Within LAK, Pb₂Si₄C₃Ge₃ [P3m1] is found to have a computed E_gap of 0.00 eV.